Simulation summary

DFT (r2SCAN) run on KCuZrTe3 [Pnma] finished: B0 = 25 GPa
r²SCAN+U run on cubic pyrochlore yttrium digermanate finished: B0 = 216 GPa
r²SCAN+rVV10 run on ordered Ga0.75Al0.25Sb [P-43m, No. 215] finished: B0 = 56 GPa
r²SCAN+rVV10 run on Mg2CdS3 (magnesium cadmium sulfide) [Cmc2_1, No. 36] finished: B0 = 61 GPa
DFT (PBEsol) run on Ca4Cu [Cmcm] finished: B0 = 22 GPa
DFT (r2SCAN) run on Pd5Si (palladium silicide) [C2/m, No. 12] finished: B0 = 176 GPa
DFT (r2SCAN) run on Ti4NbIn3 [P4/mmm] finished: B0 = 118 GPa
DFT (r2SCAN) run on MgHgSe2 [I-42d] finished: B0 = 49 GPa